Computed values

WRuCu₂Al₆ in Amm2, (010)-oriented surface, t_film = 6.4 Å by r2SCAN+SOC (remark: doubtful: it includes the strain energy of another functional's geometry) → surface energy 1.47 J/m2
Cs₂AgRhF₆ in Fm3̄m, (110)-oriented surface, t_film = 12.4 Å by MS1 (remark: doubtful: it includes the strain energy of another functional's geometry) → surface energy 0.35 J/m2